{"compound": "GaAl3O6", "space_group": "R-3, rhombohedral", "method": "r²SCAN", "volume [Å³ per atom]": 8.8}
{"compound": "SrAl2S4", "space_group": "Fddd", "system": "interstitial H", "method": "DD-RSH-CAM", "transition level above valence band (+1/-1) [eV]": 3.04, "transition level below conduction band (+1/-1) [eV]": 2.68}
{"compound": "monoclinic Cu2SiS3", "space_group": "Cc", "system": "interstitial H, in the growth that favours it most", "method": "r2SCAN with HSE06 band edges", "formation energy with Fermi level in mid gap [eV]": 1.58}
{"compound": "PtSiSb", "space_group": "Pbca, orthorhombic", "system": "point defect C_Sb, under the most favorable growth conditions for the defect", "method": "r2SCAN with HSE06 band edges", "formation energy with Fermi level at valence band top (charge 0) [eV]": 5.62, "formation energy with Fermi level at valence band top (charge -1) [eV]": 5.62}
{"compound": "low quartz (SiO2)", "system": "(C_Si + V_Si) complex", "method": "PBE0", "remark": "the host may rearrange around C_Si–v_Si(-1); C_Si–v_Si can rearrange into a lower defect", "binding energy (positive if they attract) (C_Si(0) + v_Si(-1) → C_Si–v_Si(-1)) [eV]": 1.07}
{"compound": "corundum Al2O3", "system": "V_Al-mediated Sc_Al diffusion, q = -3", "method": "r²SCAN", "migration barrier (in all three dimensions) [eV]": 2.52, "top of the highest hop in which the guest moves [eV]": 2.33}
{"compound": "K2S3(010)", "space_group": "Cmc21, orthorhombic", "system": "outermost layer K, subsurface K and 2 S, from the bulk band edges", "method": "HSE", "electron affinity [eV]": 1.32}
{"compound": "orthorhombic Ca3AsN", "system": "point defect N_i", "method": "r2SCAN with HSE06 band edges", "remark": "further charges may be stable", "unpaired electrons (charge +1)": 2, "unpaired electrons (charge -1)": 0.00}